DFT results

We ran MEAM (force field) on body-centered cubic V (+1.5% uniaxial strain parallel to [111]) and found that its E(ε) − E(0) is 1.206 meV per atom and its σ (uniaxial, tension positive) is 1.853 GPa.

When monoclinic HfS3 [P2_1/m, #11] (uniaxially strained by +3% along [100], zero transverse strain) is calculated with rVV10, the E(ε) − E(0) is 5.756 meV per atom and the σ (uniaxial, tension positive) is 2.751 GPa.

When SiO2 [Cc] (+1.6% biaxial strain in the (010) plane) is calculated with MACE-MPA-0 (machine-learned potential), the E(ε) − E(0) is 2.233 meV per atom and the average in-plane stress (σxx + σyy)/2 (tensile > 0) is 1.413 GPa.

When ZB GaAs (+3% uniaxial strain parallel to [001]) is calculated with DFT-PBEsol, the E(ε) − E(0) is 5.097 meV per atom and the σ (uniaxial, tension positive) is 2.475 GPa.

When triclinic LaTeO3F [P-1, #2] (uniaxially strained by +1% along [100], zero transverse strain) is calculated with PET-OMat-S (machine-learned potential), the E(ε) − E(0) is 0.669 meV per atom and the σ (uniaxial, tension positive) is 0.997 GPa.

We ran DFT-r2SCAN on tetragonal MgAl2Se4 [I-42m, #121] (+3% biaxial strain parallel to (001)) and found that its E(ε) − E(0) is 11.15 meV per atom and its average in-plane stress (σxx + σyy)/2 (tensile > 0) is 2.260 GPa.

We ran DFT-r2SCAN on zinc-blende SiGe (+2.4% biaxial strain parallel to (110)) and found that its E(ε) − E(0) is 14.38 meV per atom and its average in-plane stress (σxx + σyy)/2 (tensile > 0) is 4.445 GPa.

When orthorhombic In5GaP4Sb2 [C222, #21] (-0.5% uniaxial strain parallel to [010]) is calculated with MACE-MPA-0 (machine-learned potential), the E(ε) − E(0) is 0.091 meV per atom and the σ (uniaxial, tension positive) is -0.199 GPa.

We ran DFT (LDA) on 3R-MoTe2 (+3% biaxial strain parallel to (0001)) and found that its E(ε) − E(0) is 19.88 meV per atom and its average in-plane stress (σxx + σyy)/2 (tensile > 0) is 4.286 GPa.

We ran MS0 on trigonal ScAlN2 [P3m1, #156] (-2.4% biaxial (0001) strain at constant perpendicular cell length) and found that its E(ε) − E(0) is 19.08 meV per atom and its average in-plane stress (σxx + σyy)/2 (tensile > 0) is -9.958 GPa.

We ran SOGGA on chalcopyrite ZnSnSb2 (uniaxially strained by -3% along [110], zero transverse strain) and found that its E(ε) − E(0) is 7.852 meV per atom and its σ (uniaxial, tension positive) is -2.776 GPa.

When IrPt4 [I4/m] (+2% uniaxial strain along [110]) is calculated with MACE-MPA-0 (machine-learned potential), the E(ε) − E(0) is 3.274 meV per atom and the σ (uniaxial, tension positive) is 3.256 GPa.

We ran DFT-r2SCAN on monoclinic Be2Zn2TeSe3 [Pm, #6] (+2% biaxial (100) strain at constant perpendicular cell length) and found that its E(ε) − E(0) is 8.195 meV per atom and its average in-plane stress (σxx + σyy)/2 (tensile > 0) is 2.954 GPa.

When rock-salt TaC [Fm-3m, #225] (+3% uniaxial strain parallel to [111]) is calculated with DFT-PBEsol (remark: doubtful), the E(ε) − E(0) is 13.06 meV per atom.

When WMoPt4 [P4/mmm] (+1.6% uniaxial strain along [001]) is calculated with DFT (LDA) (remark: doubtful), the E(ε) − E(0) is 3.751 meV per atom.

When MgCd2S3 [Immm] (+3% shear strain between [010] and [001]) is calculated with PET-OMat-S (machine-learned potential), the E(ε) − E(0) is 2.025 meV per atom and the tangential stress is 1.092 GPa.

We ran PET-OMAD-S (machine-learned potential) on NiAs-type PtSn [P63/mmc] (+0.8% biaxial strain in the (11-20) plane) and found that its E(ε) − E(0) is 1.489 meV per atom and its average in-plane stress (σxx + σyy)/2 (tensile > 0) is 1.467 GPa.

We ran DFT-PBEsol on orthorhombic Li2SnO3 [Cmmm, #65] (uniaxially strained by +2.4% along [100], zero transverse strain) and found that its E(ε) − E(0) is 4.859 meV per atom and its σ (uniaxial, tension positive) is 5.951 GPa.

We ran DFT-PBEsol on orthorhombic GaAl3N4 [Amm2, #38] (-1% biaxial strain parallel to (001)) and found that its E(ε) − E(0) is 1.900 meV per atom and its average in-plane stress (σxx + σyy)/2 (tensile > 0) is -2.803 GPa.

When hexagonal diamond Si [P6_3/mmc, #194] (+3% shear, axes [1-100] and [0001]) is calculated with PET-MAD-S 1.6 (machine-learned potential), the E(ε) − E(0) is 2.590 meV per atom and the tangential stress is 1.394 GPa.

When triclinic KB3S5 [P1, #1] (+1.2% uniaxial strain parallel to [010]) is calculated with DFT-r2SCAN, the E(ε) − E(0) is 1.203 meV per atom and the σ (uniaxial, tension positive) is 1.544 GPa.

When tetragonal ScGaAlN3 [I4mm, #107] (+3% biaxial strain parallel to (110)) is calculated with DFT-r2SCAN, the E(ε) − E(0) is 20.09 meV per atom and the average in-plane stress (σxx + σyy)/2 (tensile > 0) is 10.14 GPa.

We ran Tersoff (force field) on tetragonal GeSi2 [I4_1/amd, #141] (+2.4% biaxial strain parallel to (001)) and found that its E(ε) − E(0) is 10.75 meV per atom and its average in-plane stress (σxx + σyy)/2 (tensile > 0) is 3.368 GPa.

We ran DFT-PBEsol on Ba2BiSbO6 [C2/m] (+3% uniaxial strain along [100], other dimensions held) and found that its E(ε) − E(0) is 8.786 meV per atom and its σ (uniaxial, tension positive) is 5.820 GPa.

We ran DFT-r2SCAN on tetragonal HgZnTe2 [P-4m2, #115] (+1.5% biaxial strain parallel to (001)) and found that its E(ε) − E(0) is 2.182 meV per atom and its average in-plane stress (σxx + σyy)/2 (tensile > 0) is 0.745 GPa.

When tetragonal Si7C [P-4m2, #115] (-2.4% biaxial (110) strain at constant perpendicular cell length) is calculated with LAK, the E(ε) − E(0) is 17.84 meV per atom and the average in-plane stress (σxx + σyy)/2 (tensile > 0) is -7.022 GPa.

We ran DFT-PBEsol on AgC2N3 [Pnma] (-1% biaxial strain in the (001) plane) and found that its E(ε) − E(0) is 0.188 meV per atom and its average in-plane stress (σxx + σyy)/2 (tensile > 0) is -0.181 GPa.

We ran DFT-PBEsol on kesterite Cu2ZnGeS4 (+3% biaxial strain parallel to (110)) and found that its E(ε) − E(0) is 15.59 meV per atom and its average in-plane stress (σxx + σyy)/2 (tensile > 0) is 4.463 GPa.

When tetragonal Sc3InN4 [I4/mmm, #139] (+1% uniaxial strain parallel to [001]) is calculated with DFT-r2SCAN, the E(ε) − E(0) is 0.960 meV per atom and the σ (uniaxial, tension positive) is 2.791 GPa.

We ran DFT-PBEsol on cubic ZnO [F-43m, #216] (+0.8% biaxial strain parallel to (110)) and found that its E(ε) − E(0) is 0.655 meV per atom and its average in-plane stress (σxx + σyy)/2 (tensile > 0) is 1.724 GPa.

When orthorhombic AlBN2 [Pmn2_1, #31] (+1% biaxial strain parallel to (100)) is calculated with DFT-r2SCAN, the E(ε) − E(0) is 3.023 meV per atom and the average in-plane stress (σxx + σyy)/2 (tensile > 0) is 6.425 GPa.

We ran GFN1-xTB (tight binding) on B3N2P [I-4m2] (-2.4% uniaxial strain along [110], other dimensions held) and found that its E(ε) − E(0) is 7.363 meV per atom and its σ (uniaxial, tension positive) is -12.76 GPa.